Crystal & Space group & System & Functional & Remark & Result \\
\hline
NbMo & Pm-3m & - & optB88-vdW & doubtful & mean Fermi speed 8.297 10⁵ m/s \\
Ta3Al3C5 & P63/mmc & at 5 GPa & DFT-PBEsol & - & lattice parameter a 3.221 Å; unit-cell parameter c 26.42 Å; ρ 9.565 g/cm^3; mean nearest-neighbor separation 2.068 Å \\
RuCo3GeSi3 & R3 & +0.75% biaxial strain in the (0001) plane & DFT-PBEsol & doubtful & strain component in the direction normal to (0001) -0.618 % \\
Sc2MnFeO6 & R3 & - & DFT-PBE & not the ground state & ΔEf -2.5 eV per atom \\